Computed values

When SnGe$_{4}$Si in #156 is calculated with DFT (r2SCAN) (remark: without LO-TO splitting), the highest Γ-point phonon frequency is 389 1/cm.